Computed values

At the r²SCAN level, YScV2O8 (space group I-4) (+0.75% biaxial strain in the (001) plane) shows a total (electronic + ionic) dielectric constant of 22.1.

According to PBEsol, Na2LiTlI4 (space group Cmmm) (+1% biaxial strain in the (010) plane) has a total (electronic + ionic) dielectric constant of 14.1.

According to r²SCAN, B-O5Ta2 (pressure: 9 GPa) has a total (electronic + ionic) dielectric constant of 30.1. Measurements on O5Ta2 (amorphous) at ambient pressure find a static permittivity of 23.

According to PBEsol, In2N4ScY (space group C2/m, No. 12) (biaxial ε_∥ = +2.4%, (001) plane) has a total (electronic + ionic) dielectric constant of 79.2.